1. c-boron nitride, O interstitial: HSE (remark: a lower state may be missing; a charge may not be stable; the host's gap may be too narrow; this method missed its lab check) charge-state transition level (0/2-) referenced to the VBM 5.63 eV, charge-state transition level (0/2-) under the CBM 0.16 eV